- Co7Ge4 in Cmcm: r2SCAN formation energy 0.0 eV atom⁻¹
- BiScTe3 in R3m: HSE06 calculated Eg^dir 1.45 eV, bandgap calculated with spin–orbit coupling (SOC) 0.00 eV
- MnCo2Al4 in R-3m: r2SCAN mean formation energy of a set of vacancies 1.67 eV
- CdPdSn2O6 in Cmmm, gap: HSE06, wavelength: 589, thickness: 500: r2SCAN+rVV10 calculated Kane energy at the minimum direct band gap 0.00 eV
- BiTcO5 in P-1: rev-vdW-DF2 exfoliation energy (E_exf) 19.6 meV/Å²
- VSb3O6(SO4)4 in P1: r2SCAN+rVV10 formation energy -1.5 eV atom⁻¹
- Hf2TeSe3 in C2/m: r2SCAN+rVV10 total magnetic moment per atom 0.0 Bohr magnetons per atom
- BaTa2O6 in P-31m: r2SCAN (remark: without LO-TO splitting) highest phonon wavenumber at q = 0 (without LO–TO splitting) 774 cm⁻¹
- ZnAlSbTe in Pmn21: r2SCAN+rVV10 total magnetic moment per atom 0.0 Bohr magnetons per atom
- BiAs3O6 in P-1: HSE06 formation energy -1.2 eV atom⁻¹
- CsRh4GeSiAs in P4/nmm: r2SCAN formation energy -0.6 eV atom⁻¹
- ScHfRe3Al in P63mc: r2SCAN mean formation energy of a set of vacancies 3.54 eV
- In4SbAs2P in P-42m: r2SCAN density ρ 5.38 g/cm³, ΔE vs. competing phases 30 meV per atom, atomization energy per atom 2.97 eV atom⁻¹
- NiPd3 in P4/nmm: r2SCAN maximum local magnetic moment 0.91 Bohr magnetons, μ0M 0.38 T, magnitude of the spin polarization at the Fermi level 65 %, ferromagnetic stabilization energy relative to the lowest competing magnetic order 23.9 meV per magnetic atom
- Hf3ZrO8 in C2/c: r2SCAN modulus of rigidity 47 GPa, modulus of elasticity in tension 131 GPa
- NaZn3InTe5 in P213: r2SCAN+rVV10, with faces that a learned potential relaxed and DFT didn't E_f (5 nm NP, from slabs relaxed by MLIP, not DFT) -0.499 eV atom⁻¹
- BaYPt2 in Pmmn, (001) face: r2SCAN surface formation energy 0.2 J/m²
- Co3Au3HgSn4 in C2/m: r2SCAN average volume per atom 18 Å³ per atom
- BaNi2P4 in Immm, (011) surface, no spin: r2SCAN workfunction 2.6 eV
- MgNb2O6 in P-3: r2SCAN total magnetic moment per atom 0.0 Bohr magnetons per atom
- Na2Ta6C7 in R-3m, interstitial He: r2SCAN (remark: in a cell of 45 atoms) single-atom helium binding energy in the host -0.73 eV, relaxation volume Ω_rel of an interstitial helium atom 6.5 Å³
- Th2PaP4 in I-42d, (111) face: r2SCAN surface formation energy 1.3 J/m²
- Ba3Si2Se2 in P21/m: HSE06 calculated band gap 1.6 eV
- Ca2Pd2Ge in Cmce: r2SCAN+rVV10 average volume per atom 21 Å³ per atom